First-principles data

The etch step (*Si)2(*SiH)SiF + H2O2(g) → (*Si)2SiF(OH) + *SiH(OH) (H2O2 breaking the Si-Si dimer bond) on dimer-reconstructed Si(100)-(2×1) surface with each dimer atom capped by one H (surface area of 1.18 nm² per cell) was studied in HSE06-D3(BJ)//r2SCAN+rVV10 with a ωB97M-V cluster correction (remark: not checked against measurements; other bonds change too), where its reaction energy referenced to the separated reactants equals -5.44 eV. the gas-phase dissociative electron attachment e⁻ + Si(OH)3(OMe) → Si(OH)2(OMe) + OH⁻ was studied in r2SCAN-D4//ωB97X-D3(BJ) (remark: not checked against measurements), where its thermodynamic threshold (T = 0 K) equals 3.99 eV. single In atom on freestanding monolayer 1H-MoSe₂ with one Mo and three adjacent Se atoms removed from the upper face was studied in RPBE on r2SCAN+rVV10 geometries (remark: the same calculation in r2SCAN+rVV10 missed its lab check), where its binding energy at the most stable site, relative to the free atom (positive = bound) equals 1.80 eV, its E_TS (through-sheet penetration, free atom = 0) equals -1.37 eV, its most favorable site energy, adatom on the perfect sheet as reference equals -1.32 eV and its saddle-point energy for permeation through the sheet, relative to an adatom on the pristine sheet equals -0.89 eV. Within transition-state theory on r2SCAN+rVV10, tetrakis(tert-butoxo)hafnium adsorbed on a full inhibitor layer of acetic acid (bound by AcOH + OH* → C2H3O2* + H2O; 6.7 per nm²) on amorphous HfO₂ surface bearing 6.7 OH groups per nm² (A = 1.19 nm² per cell) (remark: not checked against measurements; crowded by its periodic images; one patch of a glass that a learned potential made; with estimated vibrations) is found to have an E_a(molecular desorption, 250 °C) in the Arrhenius rate law of 1.28 eV, a log10 of the prefactor of molecular desorption in s⁻¹ at 250 °C of 25.2, a log10(k_des/s⁻¹) for molecular desorption at 150 °C of 9.9 and a log10(k_des/s⁻¹) for molecular desorption at 250 °C of 12.8.